{"formula": "Nb2 Te6 Zr1", "sg": "P-31m, no. 162", "xc": "rVV10", "density of states within about 0.2 eV of the Fermi energy [states/eV per atom]": 0.685, "Voigt–Reuss–Hill shear modulus [GPa]": 21.73, "aggregate Young's modulus Y (VRH) [GPa]": 53.99, "stiffness matrix element C11 [GPa]": 85.31, "stiffness matrix element C12 [GPa]": 22.39, "stiffness matrix element C13 [GPa]": 17.51}
{"formula": "YAlSi", "sg": "P-6m2", "xc": "r2SCAN+D3(BJ)-ATM", "density of states within about 0.2 eV of the Fermi energy [states/eV per atom]": 0.139, "unscreened plasma energy averaged over polarisation directions [eV]": 2.092, "product of resistivity and electron mean free path, averaged over directions [10⁻¹⁶ Ω m²]": 64.02, "in-plane ρλ product [10⁻¹⁶ Ω m²]": 63.54}
{"formula": "ordered ScMg0.5Zn0.5", "sg": "P4/mmm, no. 123", "case": "lattice parameters set to Sc2AgZn values", "xc": "r²SCAN", "density of states within about 0.2 eV of the Fermi energy [states/eV per atom]": 0.911, "⟨v_F⟩ [10⁵ m/s]": 2.584, "unscreened plasma energy averaged over polarisation directions [eV]": 3.661, "in-plane Drude plasma frequency [eV]": 3.705, "bare c-axis plasma frequency ω_p,c [eV]": 3.571, "product of resistivity and electron mean free path, averaged over directions [10⁻¹⁶ Ω m²]": 13.55}
{"formula": "Ti6In2N", "sg": "P4/mmm", "xc": "MS-B86bl", "density of states within about 0.2 eV of the Fermi energy [states/eV per atom]": 1.154}
{"formula": "ZrAl3-type Pd3In", "case": "-2% (100) biaxial strain", "xc": "PBEsol", "remark": "doubtful: the average over energy may be far from the value at the Fermi level itself, and can even change the other way", "density of states within about 0.2 eV of the Fermi energy [states/eV per atom]": 0.410}
{"formula": "Ag1 Cu2 Ir1", "sg": "Pmmm, no. 47", "case": "lattice parameters set to Ru2IrAg values", "xc": "WC", "density of states within about 0.2 eV of the Fermi energy [states/eV per atom]": 0.885, "⟨v_F⟩ [10⁵ m/s]": 3.528}
{"formula": "Mo5RuCuAl", "sg": "Pmm2", "xc": "HISS", "density of states within about 0.2 eV of the Fermi energy [states/eV per atom]": 0.412}
{"formula": "Al1 Ba1 Ga2 Zn1", "sg": "I-4m2, no. 119", "case": "-2% uniaxial deformation along [001]", "xc": "PBEsol", "density of states within about 0.2 eV of the Fermi energy [states/eV per atom]": 0.350, "ΔE vs. the undeformed cell [meV atom⁻¹]": 2.017, "σ_uniaxial (tensile > 0) [GPa]": -1.392}
{"formula": "Au1 Cu1 La1 Mg1", "sg": "R3m, no. 160", "case": "lattice parameters set to MgLaPtAu values", "xc": "HSE06", "density of states within about 0.2 eV of the Fermi energy [states/eV per atom]": 0.617, "⟨v_F⟩ [10⁵ m/s]": 5.596}
{"formula": "B11 TiAg", "case": "uniaxially strained by +2.4% along [110], zero transverse strain", "xc": "LDA", "density of states within about 0.2 eV of the Fermi energy [states/eV per atom]": 0.483, "⟨v_F⟩ [10⁵ m/s]": 3.750}
{"formula": "Pt3 Ru1", "sg": "Pmmm, no. 47", "xc": "rMS-RPBEl", "density of states within about 0.2 eV of the Fermi energy [states/eV per atom]": 1.263, "⟨v_F⟩ [10⁵ m/s]": 3.489}
{"formula": "MgYZn2Pb", "sg": "I-4m2", "xc": "PBEsol", "density of states within about 0.2 eV of the Fermi energy [states/eV per atom]": 0.248}
{"formula": "ordered Mg0.5Cd0.5Sc", "sg": "Fm-3m, no. 225", "xc": "HSE06", "density of states within about 0.2 eV of the Fermi energy [states/eV per atom]": 0.703, "⟨v_F⟩ [10⁵ m/s]": 3.371}
{"formula": "NiS2", "sg": "Pnnm", "case": "on the lattice of NiSe2", "xc": "r2SCAN+rVV10", "density of states within about 0.2 eV of the Fermi energy [states/eV per atom]": 0.883}
{"formula": "LuTaN2", "sg": "P63/mmc", "xc": "r2SCAN+rVV10", "density of states within about 0.2 eV of the Fermi energy [states/eV per atom]": 0.013}
{"formula": "O1 P2 Zr2", "sg": "C2/m, no. 12", "case": "-2% (100) biaxial strain", "xc": "r2SCAN+SOC", "density of states within about 0.2 eV of the Fermi energy [states/eV per atom]": 0.149, "ΔE vs. the undeformed cell [meV atom⁻¹]": 11.05, "mean in-plane stress (negative in compression) [GPa]": -4.859}